DFT-r2SCAN gives a neutral aluminum-on-niobium antisite defect in NbWAlC (P$\bar{3}$m1, #164) (32 atoms per supercell, pure elements as reference) a formation enthalpy of 1.61 eV. DFT-r2SCAN predicts that Sr$_{2}$Sn$_{2}$Bi (110) (Cmmm, #65) (film thickness 4.4 Å) has a mean distance to the closest neighbouring atom of 3.150 angstrom, a film thickness (nucleus to nucleus) of 2.240 angstrom and a minimum atomic pair distance r$_{min}$ of 2.845 angstrom. DFT-PBEsol gives La$_{2}$FeAlO$_{6}$ (C2/m, #12) (remark: doubtful) a computed ε(lowest unoccupied) − ε(highest occupied) of 0.507 eV. QSGW gives Mg$_{2}$Al$_{3}$GaO$_{8}$ (R$\bar{3}$m, #166) a computed band gap E$_{g}$ of 8.50 eV.